DFT results

According to r2SCAN, CsScF4 (space group Pmmn, orthorhombic) has a m_e* of 2.40 m_0.
At the r2SCAN level, LiBaCuF6 (space group P312, trigonal) shows a m_e* of 31.00 m_0.
According to r2SCAN, KNb5O13 (space group Pbcm, orthorhombic) has a m_e* of 2.40 m_0.
According to r2SCAN+U+rVV10, Cs2InTiCl6 (space group Immm, orthorhombic) has a m_e* of 7.60 m_0.
At the r2SCAN+rVV10 level, ordered Rb0.8K0.2H (space group Immm, orthorhombic) shows a m_e* of 0.53 m_0.
At the r2SCAN level, Sr5Nb4O15 (space group P-3m1, trigonal) shows a m_e* of 1.40 m_0.
According to r2SCAN, RbP3O8 (space group P-3, trigonal) has a m_e* of 0.62 m_0.
According to r2SCAN, HgSc2S4 (space group Fd-3m, cubic) has a m_e* of 0.16 m_0.
At the r2SCAN level, Li2LaTbO2Se2 (space group P4mm, tetragonal) shows a m_e* of 1.20 m_0.
According to r2SCAN, AlIrF6 (space group R-3, rhombohedral) has a m_e* of 4.40 m_0.
At the r2SCAN+rVV10 level, La2S3 (lanthanum(III) sulfide) (space group R-3c, rhombohedral) shows a m_e* of 1.60 m_0.
At the r2SCAN level, K5TcO4F2 (space group Amm2, orthorhombic) shows a m_e* of 1.20 m_0.
At the r2SCAN+rVV10 level, BaCd2Sb2 (space group P-3m1, trigonal) shows a m_e* of 0.12 m_0.
At the r2SCAN level, BaSrPdO3 (space group C2/m, monoclinic) shows a m_e* of 0.50 m_0.
According to r2SCAN+rVV10, C10H10ClNO3 (space group P-1, triclinic) has a m_e* of 6.80 m_0.
According to r2SCAN, Rb2K3NaF6 (space group C2/m, monoclinic) has a m_e* of 0.53 m_0.